{"compound": "4H-CSi", "space_group": "P63mc", "system": "vacancy–C complex (V_Si–C_Si), 4H polytype, charge state -2, point group Cs", "method": "r2SCAN", "remark": "the ground state's spin is unsure; further local modes may be missing", "minimum C-C bond distance at the defect site [Å]": 1.571, "net spin magnetic moment [μB]": 2}
{"compound": "2H-S2W", "space_group": "P63/mmc", "system": "C–C complex (C_S–C_S), 2H phase, experimental lattice parameters, charge state 0, D3h symmetry", "method": "RPBE", "C–C bond length at the defect [Å]": 1.799}